Computed values

| Crystal | Case | Functional | Remark | Equilibrium charge state for E_F = E_VBM of a-InGa3Zn2O8 [e] | Most stable charge state when E_F lies at the CBM of a-InGa3Zn2O8 [e] |
|---|---|---|---|---|---|
| near-interface oxygen vacancy in a-HfO2/a-InGa3Zn2O8 | 5.0 Å into the amorphous InGa3Zn2O8 from interface 2, at a site bonded to 2 Ga + 1 In | TASK | one site in one model; shallow levels aren't counted; a nearby site is lower; a lower state of another sort isn't counted; includes a wider rearrangement of the stack; a lower structure may be missing | 2 | 0.00 |
| an O vacancy with added N near the interface of amorphous Al2O3 on amorphous InGa3Zn2O8 | 1.1 Å into the amorphous InGa3Zn2O8 from interface 1 | r2SCAN | one site in one model; shallow levels aren't counted; includes a wider rearrangement of the stack; its depth differs with its charge | 4 | -1 |